C5H9CuNO5 in P-1, No. 2 by r2SCAN+rVV10 shifted to the HSE06 gap → onset of direct absorption at 1 per μm 4.16 eV, calculated onset above band gap 0.51 eV, onset of direct absorption at 10 per μm 4.20 eV, direct absorption at 589 nm 0.00 per μm, efficiency of an ideal solar cell 0.5 μm thick by direct absorption 0.1 %
Zr3Pd12Ag in P4/mmm, No. 123 by r²SCAN → permittivity at 633 nm (ε1) 21, permittivity at 633 nm (ε2) 40
ScTc2Be9 in P63/mmc, No. 194 by r²SCAN → field gradient Vzz (Sc) -1.54 ×10²¹ V/m², field gradient's asymmetry (Sc) 0.00, quadrupole coupling size (Sc) 8.17 MHz, highest NQR line (Sc) 1.75 MHz, field gradient Vzz (Tc) 3.34 ×10²¹ V/m², field gradient's asymmetry (Tc) 0.00
K3HfS3 in C2/m, No. 12 by HSE → calculated band gap 0.78 eV